{"formula": "gaseous SiH3(dmae)", "case": "name: (2-dimethylaminoethoxy)silane", "xc": "ωB97X-D3(BJ)", "largest H-Si-N angle [degrees]": 177, "smallest H-Si-O angle [degrees]": 100, "largest H-Si-O angle [degrees]": 116, "N-Si-O angle [degrees]": 77}